Simulation summary

[r²SCAN] amorphous Ga-Zn-O with Ga:Zn = 1:5, Zn atom (bonded to 4 O; 2.57 Å from the defect) at an O vacancy holding one H (charge -1; as H on metal; the missing O was bonded to 1 Ga and 3 Zn; nearest metals Ga at 1.6 Å, Zn at 1.7 Å, Zn at 2.1 Å, Zn at 2.2 Å and Zn at 3.0 Å) (remark: not checked against measurements; a learned potential made the glass; it may ionize in a larger cell; metals trap two of the electrons, and in HSE06 such forms are almost never as stable as charge +1; without the cell's charged background, about 0.2 eV higher per unit of positive charge; with the core hole its sign may differ): initial-state Zn 1s core-level shift (CLS) from the mean Zn binding energy in the defect-free film = 0.06 eV, initial-state Zn 1s core-level binding energy shift relative to the same atom in the defect-free structure = -0.07 eV